DFT results

an Al vacancy near the pseudomorphic Al0.5Ga0.5N/GaN(0001) interface (d = 6.0 Å into Al0.5Ga0.5N from interface 2, (000-1) N-face of GaN abutting Al0.5Ga0.5N, NN: 4 N) was studied in HSE06 hybrid DFT (remark: one site in one model; this method missed its lab check), where its Et − Ev (-1/-2), Al0.5Ga0.5N equals 2.10 eV, its trap level (-1/-2) below EC of Al0.5Ga0.5N equals 2.05 eV, its Et − Ev (-2/-3), GaN equals 1.90 eV, its trap level (-2/-3) below EC of GaN equals 1.31 eV, its Et − Ev (-2/-3), Al0.5Ga0.5N equals 2.37 eV and its trap level (-2/-3) below EC of Al0.5Ga0.5N equals 1.78 eV.